First-principles data

crystal & space group & method & elastic stiffness constant C44 [GPa] & Poisson's ratio (Hill) & polycrystalline longitudinal elastic wave velocity vl [km s⁻¹] & transverse acoustic velocity vT in polycrystalline form [km s⁻¹] & elastic Debye temperature θD [K] \\
\hline
NiRhP & F-43m, cubic & r²SCAN & 63.48 & 0.362 & 6.125 & 2.846 & 407.0 \\